Simulation summary

1. In6Al2O (Fm-3m): MACE-MPA-0 (machine-learned potential) (remark: without LO-TO splitting) highest zone-center phonon 173 cm-1
2. Lu4Co2NiZn (R-3m): DFT (PBEsol) (remark: without LO-TO splitting) highest zone-center phonon 171 cm-1